| Compound | Space group | Method | Bulk modulus [GPa] |
|---|---|---|---|
| PbPoSe3 | R3m, no. 160 | r2SCAN+rVV10 | 33 |
| Ti3SnO8 | Immm | r²SCAN | 228 |
| cubic perovskite NdAlO3 | Pm-3m, no. 221 | r²SCAN | 220 |
| HgGe3Si4As2 | P-3m1, no. 164 | r2SCAN+rVV10 | 43 |